Simulation summary

crystal & symmetry & method & unscreened plasma frequency [eV] & root-mean-square Fermi velocity [×10⁵ m/s] & ρ$_{0λ}$ product [×10⁻¹⁶ Ω m²] & minimum plasma energy ħω_p [eV] & Drude plasma energy (maximum over directions) [eV] & resistivity scaling figure of merit ρλ for the best axis [×10⁻¹⁶ Ω m²] \\
\hline
Sc$_3$Rh$_4$P$_4$ & Immm, #71 & r2SCAN meta-GGA & 3.08 & 3.67 & 21.0 & 1.96 & 3.65 & 15.7 \\
CaCo$_4$Ge$_6$ & I$\bar{4}$2m, #121 & r2SCAN meta-GGA & 2.65 & 3.43 & 27.1 & 1.66 & 3.03 & 21.5 \\